Computed values

EAM (force field) predicts that B11 TiAg (space group P4/nmm) (uniaxially strained by +0.75% along [100]) has a min. optical phonon freq. at Γ (imag. as negative) of 85.14 1/cm.